DFT results

BaAgTe2S4 (I-42m) by r2SCAN+rVV10 -> bare conduction-electron plasma energy E_p 3.04 eV, minimum unscreened ħω_p over polarizations 2.82 eV, lowest plasmon frequency 14.70 eV, plasmonic figure of merit −ε′/ε″ at 633 nm 0.33, solar absorptance of an opaque sample 51 %, daylight transmission at 10 nm thickness 48 %
Pb2MnBr6 (C2/m) by hybrid DFT (HSE06) -> max. abs. magnetic moment per Mn atom (within atomic spheres) 4.57 μ_B
TaMoSe2S2 (P-6m2) by r2SCAN+rVV10 -> reflectance at 450 nm 39 %, reflectance at 550 nm 36 %, reflectance at 633 nm 33 %, reflectance at 650 nm 33 %
Rb2PbCeO4 (P2/m) by DFT (r2SCAN) -> electron effective mass along [010] 8.9 mₑ, electron effective mass along a 22 mₑ